Formula, Symmetry, System, Method, Remark, Result
tetragonal lutetium scandium niobium silicide Lu3ScNb4Si4, "I4mm, #107", -, DFT (r2SCAN), -, formation energy -0.69 eV per atom
rhombohedral V-Cd-Ga compound VCd3Ga3, "R-3m, #166", -, r2SCAN+SOC, -, volume 18.7 Å³ per atom
monoclinic SrZnB2O5, "C2, #5", "neutral Zn_i, relative to the pure elements, supercell of 27 atoms", DFT-PBEsol, -, formation energy 2.37 eV
tetragonal K2NaSbO4, "I-4, #82", "neutral V_K (site 2 of 2), relative to the pure elements, supercell of 32 atoms", r2SCAN+D3(BJ), -, formation energy 4.91 eV
tetragonal Y-Hf-Ni compound YHfNi(101) surface, "P4/nmm, #129", 14.6 Å thick, DFT-PBEsol, -, surface energy 1.72 J/m²
hexagonal Y-Ir-Ag-In compound Y3Ir2AgIn3(10-10) surface, "P-62m, #189", 19.7 Å thick, DFT-PBEsol, -, surface energy 1.42 J/m²
rocksalt ruthenium monohydride(110) surface, -, 8.4 Å thick, DFT (LDA), doubtful: it includes the strain energy of another functional's geometry, surface energy 2.78 J/m²
trigonal La-Ir-Zn compound LaIrZn, "P31m, #157", "Al_Zn, 1-in-9 replacement", DFT (r2SCAN), -, density of states within about 0.4 eV of the Fermi level 0.490 states/eV per atom